Computed values

crystal  space group  method  atomic volume [Å3/atom]
monoclinic Ni5S5O3  Cm  DFT-PBEsol  12.8
CaYAuSn  F-43m  DFT-r2SCAN  25.4